PbSe2 (I4/mcm, No. 140) | r2SCAN | magnetic moment: 0.00 μB per atom
ordered Cs1.5Rb0.5O (R3m, No. 160) | r2SCAN+rVV10 | shear modulus: 5 GPa | elastic modulus: 14 GPa
Zr2GaZn2N5 (R3m, No. 160) | r2SCAN with spin-orbit coupling | valence-band-edge spin splitting calculated with r²SCAN: 0.000 meV | Rashba parameter at the VBM (r2SCAN): 0.01 eV Å | conduction-band-edge spin splitting calculated with r²SCAN: 0.000 meV | α_R (CBM, r2SCAN): 0.04 eV Å | valence-band-edge valley splitting calculated with r²SCAN: 0.000 meV
Hf2ON2 (Pnma, No. 62) | HSE06 | calculated smallest direct band-gap energy E_g,dir: 0.88 eV
γ′-Fe4N | r2SCAN | largest atomic magnetic moment: 3.12 Bohr magnetons | spontaneous magnetization: 2.33 T | abs((N_↑ − N_↓)/(N_↑ + N_↓)) at E_F: 60 % | energy gain of the FM state over the most stable alternative spin configuration: 105 meV per magnetic atom [experiment: ordered moment 2.01 μB (γ', for Fe, Fe(II) face-centre site, neutron or hyperfine field), saturation magnetisation 1.8 T (γ')]
Tl3AsS3 (R3m) | DD-RSH-CAM with spin-orbit coupling | calculated energy band gap: 1.50 eV
Pd5Li4O12 (C2/c, No. 15) | PBE0 | calculated energy band gap: 3.35 eV
KFe4As4 (Cmmm) | r2SCAN+rVV10 | largest atomic magnetic moment: 2.67 Bohr magnetons | spontaneous magnetization: 0.00 T | abs((N_↑ − N_↓)/(N_↑ + N_↓)) at E_F: 0.0 % | energy gain of the FM state over the most stable alternative spin configuration: -276.6 meV per magnetic atom
Li2O (Fm-3m) | r2SCAN | density: 2.08 g/cc | decomposition energy (negative if stable): -734 meV per atom | E_coh: 3.98 eV per atom [experiment: density 2.013 g/cm³ (given as specific gravity), cohesive energy 4.01 eV per atom (heats of formation)]
Mn3VO4 (Pm-3m) | r2SCAN+U | density: 5.40 g/cc | decomposition energy (negative if stable): 43 meV per atom
Cr4V (I4/mmm, No. 139) | PBE | density: 7.25 g/cc | decomposition energy (negative if stable): -1 meV per atom | E_coh: 4.42 eV per atom | D(E_F): 0.42 per eV per atom
SnIn2ZnN4 (I-42m, No. 121) | HSE06 with spin-orbit coupling | minimum direct gap minus fundamental gap from HSE06 with spin-orbit coupling: 0.00 eV | decrease in the HSE06 bandgap on including SOC: 0.00 eV